DFT results

When a C atom (bonded to 3 H and C; one of 3 alike) of gaseous triethylaluminium (AlEt3) (gas phase, single molecule) is calculated with r2SCAN ΔSCF on r2SCAN+rVV10 geometries (remark: its lab check passed, but lacked some of these elements), the core-level C 1s binding energy (from the vacuum level, calibrated to one measured line) is 290.35 eV, the core-level C 1s binding-energy shift (relative to C bonded to 4 H in gaseous CH4) is -0.49 eV, the initial-state part of the C 1s shift (relative to C bonded to 4 H in gaseous CH4) is 0.18 eV and the final-state (screening) part of the C 1s shift (relative to C bonded to 4 H in gaseous CH4) is -0.67 eV.
When a C atom (bonded to 3 H and N; C-N 1.47 Å; one of 5 alike) of intact adsorbed ZrCp(NMe2)3 on amorphous InGaZnO₄ with 6.9 OH groups/nm² (adsorbate coverage of 0.86 per nm²) is calculated with HSE06 ΔSCF on r2SCAN+rVV10 geometries (remark: its lab check passed, but had no case like this; one small patch, and a learned potential made the glass; the surface is metastable, as it has a lower form; at best metastable, as a reacted form is lower), the core-level C 1s binding energy (from the vacuum level of the adsorbate-free surface, calibrated to one measured line) is 290.50 eV.
We ran RPBE ΔSCF on r2SCAN+rVV10 geometries on a C atom (bonded to 2 F, and to 2 Si of the surface) of intact adsorbed CF2 on clean (010)-oriented NiSi surface (Pnma convention, b shorter than a and c) (adsorbate coverage of 0.89 per nm²) (remark: its lab check passed, but had no case like this; the thin slab distorts; the surface is metastable, as it has a lower form; at best metastable, as a reacted form is lower; a bond of the surface opens) and found that its core-level C 1s binding energy (from the Fermi level, calibrated to one measured line) is 286.88 eV.
We ran PBEsol ΔSCF on r2SCAN+rVV10 geometries on a C atom (bonded to H and 2 C, and to W of the surface; one of 2 alike) of intact adsorbed PhSH on clean (110) surface of tungsten (adsorbate coverage of 0.88 per nm²) (remark: its lab check passed, but had no case like this; at best metastable, as a reacted form is lower) and found that its core-level C 1s binding energy (from the Fermi level, calibrated to one measured line) is 284.07 eV.
We ran RPBE ΔSCF on r2SCAN+rVV10 geometries on a C atom (bonded to 3 H and C; the lower in binding energy of 2 such; one of 4 alike) of gaseous tris(isopropylcyclopentadienyl)lanthanum (La(iPrCp)3) (gas phase, single molecule) (remark: its lab check passed, but lacked some of these elements) and found that its core-level C 1s binding energy (from the vacuum level, calibrated to one measured line) is 290.09 eV and its core-level C 1s binding-energy shift (relative to C bonded to 4 H in gaseous CH4) is -0.75 eV.
When a C atom (bonded to 3 H and Al, and to Ir of the surface) of intact adsorbed AlMeCl2 on clean (111) surface of iridium (adsorbate coverage of 0.98 per nm²) is calculated with RPBE ΔSCF on r2SCAN+rVV10 geometries (remark: its lab check passed, but had no case like this), the core-level C 1s binding energy (from the Fermi level, calibrated to one measured line) is 283.63 eV.
When a C atom (in C4H12NSi; bonded to 3 H and Si; C-Si 1.90 Å) of reacted SiMe3(NMe2) (split into C4H12NSi (on Mo) and CH3 (on Mo)) on clean (110) surface of molybdenum (adsorbate coverage of 0.89 per nm²) is calculated with r2SCAN ΔSCF on r2SCAN+rVV10 geometries (remark: its lab check passed, but had no case like this; other products may be lower), the core-level C 1s binding energy (from the Fermi level, calibrated to one measured line) is 284.21 eV.
We ran PBEsol ΔSCF on r2SCAN+rVV10 geometries on a C atom (bonded to 2 H and 2 C) of gaseous 1-isopropylcyclopentadiene (iPrCpH) (gas phase, single molecule) and found that its core-level C 1s binding energy (from the vacuum level, calibrated to one measured line) is 290.68 eV and its core-level C 1s binding-energy shift (relative to C bonded to 4 H in gaseous CH4) is -0.16 eV.
We ran HSE06 ΔSCF on r2SCAN+rVV10 geometries on a C atom (in C2H6N; bonded to 3 H and N; 1.7 Å above the adsorbate-free surface's top heavy atom) of reacted Sn(NMe2)4 (split into C6H18N3Sn (on Si) and C2H6N (on Si)) on pristine p(2×2)-reconstructed Si(100) with buckled dimers (adsorbate coverage of 0.85 per nm²) (remark: its lab check passed, but had no case like this; other products may be lower) and found that its core-level C 1s binding energy (from the vacuum level of the adsorbate-free surface, calibrated to one measured line) is 290.57 eV.
When a C atom (in CHO2; bonded to H and 2 O) of reacted HCOOH (split into CHO2 (on Si) and H (on O)) on dried a-SiO₂ with strained, exposed Si atoms and 1.4 free OH groups per nm² (adsorbate coverage of 0.69 per nm²) is calculated with PBEsol ΔSCF on r2SCAN+rVV10 geometries (remark: its lab check passed, but had no case like this; one small patch, and a learned potential made the glass; the surface is metastable, as it has a lower form; other products may be lower; less sure, as electrons probably drifted into a level that the hole pulls down), the core-level C 1s binding energy (from the vacuum level of the adsorbate-free surface, calibrated to one measured line) is 295.33 eV.
We ran r2SCAN ΔSCF on r2SCAN+rVV10 geometries on a C atom (bonded to 3 H and C) of intact adsorbed acetic acid on bare GaN(10-10) (coverage 1.01 per nm²) (remark: its lab check passed, but had no case like this; at best metastable, as a reacted form is lower) and found that its core-level C 1s binding energy (from the vacuum level of the adsorbate-free surface, calibrated to one measured line) is 288.92 eV.
We ran PBEsol ΔSCF on r2SCAN+rVV10 geometries on a C atom (bonded to 3 H and C; one of 2 alike) of intact adsorbed acetylacetone (enol) on pristine p(2×2)-reconstructed Ge(100) with buckled dimers (adsorbate coverage of 0.78 per nm²) and found that its core-level C 1s binding energy (from the vacuum level of the adsorbate-free surface, calibrated to one measured line) is 289.48 eV.
We ran PBEsol ΔSCF on r2SCAN+rVV10 geometries on a C atom (bonded to 3 C, and to 2 Ru of the surface) of intact adsorbed benzaldehyde on Ru(0001) slab with an ordered (2×2) overlayer of O adatoms in threefold hcp positions (¼ monolayer) (adsorbate coverage of 0.99 per nm²) (remark: its lab check passed, but had no case like this; a bond of the surface opens) and found that its core-level C 1s binding energy (from the Fermi level, calibrated to one measured line) is 284.53 eV.
We ran RPBE ΔSCF on r2SCAN+rVV10 geometries on a C atom (in C7H10Pt; bonded to 3 H and Pt) of reacted Pt(MeCp)Me3 (split into C7H10Pt (on Co) and 2 × CH3 (on Co)) on bare Co(0001) (coverage 1.19 per nm²) (remark: its lab check passed, but had no case like this; other products may be lower) and found that its core-level C 1s binding energy (from the Fermi level, calibrated to one measured line) is 283.29 eV.
We ran r2SCAN ΔSCF on r2SCAN+rVV10 geometries on a C atom (bonded to 3 H and O) of intact adsorbed MeOH on clean (001) face of HfO₂ in the monoclinic phase (adsorbate coverage of 0.95 per nm²) (remark: its lab check passed, but had no case like this; the surface is metastable, as it has a lower form; at best metastable, as a reacted form is lower) and found that its core-level C 1s binding energy (from the vacuum level of the adsorbate-free surface, calibrated to one measured line) is 292.52 eV.
We ran RPBE ΔSCF on r2SCAN+rVV10 geometries on a C atom (in C14H17Ru; bonded to 3 C and Ru; one of 2 alike) of reacted Ru(EtCp)2 (split into C14H17Ru (on Al and Ru) and H (on Ru)) on clean RuAl(110) slab (adsorbate coverage of 1.00 per nm²) (remark: its lab check passed, but had no case like this; other products may be lower) and found that its core-level C 1s binding energy (from the Fermi level, calibrated to one measured line) is 284.67 eV.
When a C atom (in C4H10AlO; bonded to H, O and 2 C) of reacted AlMe2(OiPr) (split into C4H10AlFO (with F from the slab, on F) and CH3 (on Si)) on β-Si3N4(0001) with 6.0 F and 6.0 NH per nm² (coverage 0.67 per nm²) is calculated with HSE06 ΔSCF on r2SCAN+rVV10 geometries (remark: its lab check passed, but had no case like this; other products may be lower), the core-level C 1s binding energy (from the vacuum level of the adsorbate-free surface, calibrated to one measured line) is 291.33 eV.
We ran PBEsol ΔSCF on r2SCAN+rVV10 geometries on a C atom (in C2H3O2; bonded to 3 H and C) of reacted acetic acid (split into C2H3O2 (on Zr) and H (on O)) on clean (1̄11) face of ZrO₂ in the monoclinic phase (adsorbate coverage of 0.75 per nm²) (remark: its lab check passed, but had no case like this; other products may be lower) and found that its core-level C 1s binding energy (from the vacuum level of the adsorbate-free surface, calibrated to one measured line) is 290.67 eV.
We ran r2SCAN ΔSCF on r2SCAN+rVV10 geometries on a C atom (bonded to H, 2 C and Hf; one of 5 alike) of intact adsorbed HfCp(NMe2)3 on clean cubic TaN(100) in a distorted geometry (adsorbate coverage of 0.65 per nm²) (remark: its lab check passed, but had no case like this; the thin slab distorts; the surface is metastable, as it has a lower form; the slab is probably too thin, so it may be 0.4 eV off; a bond of the surface opens; the hole is probably overscreened in this small cell; a charge-transfer final state, so the main line may lie higher) and found that its core-level C 1s binding energy (from the Fermi level, calibrated to one measured line) is 285.23 eV.
When a C atom (bonded to 3 H and Si) of gaseous tris(dimethylamino)(methyl)silane (SiMe(NMe2)3) (gas phase, single molecule) is calculated with r2SCAN ΔSCF on r2SCAN+rVV10 geometries, the core-level C 1s binding energy (from the vacuum level, calibrated to one measured line) is 289.49 eV, the core-level C 1s binding-energy shift (relative to C bonded to 4 H in gaseous CH4) is -1.35 eV, the initial-state part of the C 1s shift (relative to C bonded to 4 H in gaseous CH4) is -0.35 eV and the final-state (screening) part of the C 1s shift (relative to C bonded to 4 H in gaseous CH4) is -1.00 eV.
We ran RPBE ΔSCF on r2SCAN+rVV10 geometries on a C atom (bonded to H and 2 C; one of 5 alike) of intact adsorbed aniline on bare (001) surface of C54-TiSi₂ (adsorbate coverage of 0.64 per nm²) (remark: its lab check passed, but had no case like this; the thin slab distorts; the surface is metastable, as it has a lower form; a bond of the surface opens) and found that its core-level C 1s binding energy (from the Fermi level, calibrated to one measured line) is 284.67 eV.
When a C atom (bonded to 2 O and C) of intact adsorbed acetic acid on clean (111) surface of rhodium (adsorbate coverage of 1.01 per nm²) is calculated with r2SCAN ΔSCF on r2SCAN+rVV10 geometries, the core-level C 1s binding energy (from the Fermi level, calibrated to one measured line) is 287.71 eV.
We ran RPBE ΔSCF on r2SCAN+rVV10 geometries on a C atom (bonded to 3 H and C) of gaseous butylphosphonic acid (BuPO3H2) (gas phase, single molecule) and found that its core-level C 1s binding energy (from the vacuum level, calibrated to one measured line) is 290.58 eV and its core-level C 1s binding-energy shift (relative to C bonded to 4 H in gaseous CH4) is -0.26 eV.
When a C atom (in C4H10Ga; bonded to 3 H and C; C-C 1.53 Å) of reacted GaEt3 (split into C4H10Ga (on Al and O) and C2H5 (on Al)) on bare α-Al₂O₃ (0001) substrate (adsorbate coverage of 0.73 per nm²) is calculated with HSE06 ΔSCF on r2SCAN+rVV10 geometries (remark: its lab check passed, but had no case like this; other products may be lower), the core-level C 1s binding energy (from the vacuum level of the adsorbate-free surface, calibrated to one measured line) is 290.98 eV.
When a C atom (bonded to 3 H and C) of intact adsorbed EtOH on clean (111) surface of copper (adsorbate coverage of 1.14 per nm²) is calculated with PBEsol ΔSCF on r2SCAN+rVV10 geometries (remark: the hole is probably overscreened in this small cell), the core-level C 1s binding energy (from the Fermi level, calibrated to one measured line) is 285.01 eV.
We ran PBEsol ΔSCF on r2SCAN+rVV10 geometries on a C atom (bonded to H, N and C; one of 2 alike) of intact adsorbed pyridine on clean AlN(101̄0) slab (adsorbate coverage of 1.08 per nm²) (remark: its lab check passed, but had no case like this; less sure, as electrons probably drifted into a level that the hole pulls down) and found that its core-level C 1s binding energy (from the vacuum level of the adsorbate-free surface, calibrated to one measured line) is 291.27 eV.
We ran PBEsol ΔSCF on r2SCAN geometries on a C atom (bonded to 6 Ti at 2.04 to 2.16 Å; 4.0 Å from the defect's centre; 2.0 Å into the electrode from the electrode's outer plane) at a C vacancy (2.0 Å into the electrode from the electrode's outer plane) in a stack of monoclinic HfO₂(001) sandwiched between Ti₃AlC(001) electrodes (remark: atoms' shifts narrowly missed their lab check; one small model of the interface; the stack's own moments are left out) and found that its core-level C 1s binding energy (from the Fermi level, calibrated to one measured line) is 282.42 eV, its core-level C 1s binding-energy shift (relative to the mean line inside the electrode without the defect) is 0.08 eV, its initial-state part of the C 1s shift (relative to the mean line inside the electrode without the defect) is 0.11 eV and its final-state (screening) part of the C 1s shift (relative to the mean line inside the electrode without the defect) is -0.03 eV.
When a C atom (bonded to H, N and C) of intact adsorbed pyrrole on CoSi₂(111) without adsorbates, its outer trilayer consisting of one Co plane between two Si planes (adsorbate coverage of 0.91 per nm²) is calculated with r2SCAN ΔSCF on r2SCAN+rVV10 geometries (remark: its lab check passed, but had no case like this), the core-level C 1s binding energy (from the Fermi level, calibrated to one measured line) is 285.09 eV.
When a C atom (in C6H18HfN3; bonded to 3 H and N; one of 6 alike) of the adsorbed product of the step S-H* + Hf(NMe2)4 → S-Hf(NMe2)3* + HNMe2 on zinc-blende ZnS(110), with one H2S for each top Zn, a third of them split into SH and H (coverage 0.82 per nm²) is calculated with r2SCAN ΔSCF on r2SCAN+rVV10 geometries (remark: its lab check passed, but had no case like this; the surface is metastable, as it has a lower form; the product may have lower forms), the core-level C 1s binding energy (from the vacuum level of the adsorbate-free surface, calibrated to one measured line) is 290.23 eV.
When a C atom (in C2H5O; bonded to 2 H, O and C) of reacted MeCHO (turned into C2H5O (with H from the slab, on Si)) on Si₀.₅Ge₀.₅(100)-(2×1) slab whose dimer atoms each carry one H (adsorbate coverage of 0.82 per nm²) is calculated with HSE06 ΔSCF on r2SCAN+rVV10 geometries (remark: one random arrangement of the alloy; other products may be lower), the core-level C 1s binding energy (from the vacuum level of the adsorbate-free surface, calibrated to one measured line) is 290.88 eV.